DD-PBE0 on HSE06 geometries gives a nearest-neighbor N_C–S_C pair in diamond (carbon) (spin-1/2 defect with charge +2 in a roughly C_3v configuration) a net spin magnetization summed over all C sites of 0.20 electrons, a net spin magnetization summed over all N sites of 0.44 electrons and a net spin magnetization summed over all S sites of 0.35 electrons.